Computed values

1. 2-atom niobium cluster adsorbed on θ-TaN(0001) whose next N sites are all filled by NH, most stable flat-lying geometry: DFT (PBEsol) (remark: an idealized termination) shortest Nb-Nb distance within the cluster 2.60 Å, shortest distance to a surface N atom 1.98 Å, net Bader charge on the cluster 1.94 e, net Hirshfeld spin moment on the cluster 0.0 μB, adhesion energy against the free cluster frozen in this shape (positive if bound) 8.24 eV